ZrSeTe, free-standing 2D crystal by r2SCAN -> ionization potential 5.09 eV